collision-limit rate theory on ωB97M-V//ωB97X-D3(BJ) gives the gas-phase ligand substitution of RuCl₂(CO)₃ with SiH₃N(CH₃)₂, giving Ru(N(CH₃)₂)Cl(CO)₃ and releasing SiH₃Cl (remark: not checked against measurements; no saddle was found, and the real rate may be far lower; the pair may be trapped as a complex) a log10 k_∞ at 100 °C (upper limit, k_∞ in cm³ molecule⁻¹ s⁻¹) of -11.6, a log10 k_∞ at 200 °C (upper limit, k_∞ in cm³ molecule⁻¹ s⁻¹) of -11.4, a log10 k_∞ at 300 °C (upper limit, k_∞ in cm³ molecule⁻¹ s⁻¹) of -11.3 and a log10 k_∞ at 400 °C (upper limit, k_∞ in cm³ molecule⁻¹ s⁻¹) of -11.2.
BEEF-vdW on rev-vdW-DF2 geometries gives an ordered monolayer of the amine C4H11N (R-NH2 → RNH2*, R = butyl) on bare CoSi2(111), ending in a Si-Co-Si trilayer (remark: this kind of calculation missed its lab check; at one density or more, not every molecule is bonded to the surface) a surface coverage that minimizes the energy per molecule (out of 3.28, 4.1 and 5.47) of 3.28 molecules/nm².
HSE06+D3(BJ) predicts that an O vacancy with 2 La in place of 2 Hf beside it near the interface of amorphous HfO2 on monolayer MoS2 (1.1 Å into the amorphous HfO2 from interface 1) (remark: one site in one model; the defect moves or rebonds away from this site) has a net spin magnetic moment in charge state +1 of 1 μ_B and a largest atomic Hirshfeld spin population, on O, charge state +1 of 0.45 μ_B.
r²SCAN on r²SCAN+rVV10 geometries predicts that an m-Hf₀.₅Zr₀.₅O₂ (001) slab in vacuum (P21/c, 6 cation layers) (Hf and Zr in alternate planes, 2×1 cell, bare, doped with 2 Lu for Hf and 1 O vacancy per 53 Å² cell, dopants in the outermost cation layer at the face with the lower vacuum level before doping) (remark: not checked against measurements) has a Lu incorporation energy from bixbyite Lu₂O₃ with monoclinic HfO₂ formed of 0.040 eV per Lu and a ΔE_vac(doped) − ΔE_vac(undoped), both taken as the originally higher-E_vac face minus the originally lower one of 0.40 eV.
transition-state theory with Eckart tunneling on PBE0-D3(BJ)//ωB97X-D3(BJ) gives the gas-phase reaction CpMo(CO)2(CH2CHCH2) + BCl₃ → CpMo(CO)2Cl + BCl₂CH₂CHCH₂ (remark: not checked against measurements) a log10(k_∞/cm³ molecule⁻¹ s⁻¹) at 100 °C of -23.4, a log10(k_∞/cm³ molecule⁻¹ s⁻¹) at 200 °C of -21.7, a log10(k_∞/cm³ molecule⁻¹ s⁻¹) at 300 °C of -20.6 and a log10(k_∞/cm³ molecule⁻¹ s⁻¹) at 400 °C of -19.8.
PBEsol on HSE06 geometries gives Liᵢ–Hf(Si) in α-quartz silica (charge 0, spin 1/2, about C2 symmetry, nucleus: Hf with 4 O at 1.94 to 2.05 Å, part of the defect and with the most spin) (remark: hardly checked against measurements for such a metal; this charge is never the stable one; the orbital term is left out, and may be large; the isotropic part lacks core polarization) a ¹⁷⁷Hf Fermi contact hyperfine interaction of 695 MHz and a dipolar ¹⁷⁷Hf hyperfine coupling constant T (A∥ = a_iso + 2T) of 3.76 MHz.
ωB97M-V/C-PCM//B3LYP-D4 with no outer waters predicts that the aqueous equilibrium [Ge(H2O)4]²⁺ + HPO4²⁻ ⇌ [Ge(H2PO4)(OH)(H2O)] + 2 H2O (ligand, in any protonation state: phosphate) (remark: the same calculation in ωB97M-V/SMD missed its lab check) has a lg K for complex formation at 25 °C of 46.6.
r²SCAN on HSE06 geometries gives vanadium at the silicon position neighboring chlorine at the carbon position in 4H-silicon carbide (4H polytype, charge +3, spin 1/2, on the quasi-cubic site of C and the quasi-cubic site of Si, about Cs symmetry, nucleus: C with 3 Si at 1.86 to 1.87 Å and 1 V at 1.95 Å, 1.95 Å from the atom with the most spin, mean of 2 alike) (remark: in a test radical the isotropic part was over 25% off the all-electron value) an isotropic HFCC for ¹³C of -9.11 MHz and an axial component b of the carbon-13 hyperfine tensor (A∥ = a + 2b) of 3.41 MHz.